Calculated properties

[r2SCAN meta-GGA] amorphous In-Ga-O with In:Ga = 1:1, 11 O atoms (those within 4 Å of the defect) at an O vacancy (charge 0; the missing O was bonded to 1 In and 3 Ga; nearest metals In at 1.5 Å, Ga at 1.6 Å, Ga at 2.7 Å, Ga at 2.7 Å and Ga at 3.1 Å) (remark: not checked against measurements; a learned potential made the glass; includes a lasting rearrangement of the glass): site-averaged initial-state O 1s CLBE shift relative to the same sites without the defect = 0.03 eV
[PBEsol on HSE06 geometries] Al2O3 on 4H-SiC(0001), model's 2 O atoms bonded to one Al and one C in the amorphous Al2O3 in a stack (remark: atoms' shifts narrowly missed their lab check; one small model of the interface): mean initial-state O 1s BE shift vs. the mean line inside the a-Al2O3 = 0.24 eV, min ΔEB(O 1s, initial state) relative to the amorphous Al2O3 interior mean = 0.07 eV, highest initial-state contribution to the oxygen 1s binding-energy shift relative to the mean line inside the a-Al2O3 = 0.40 eV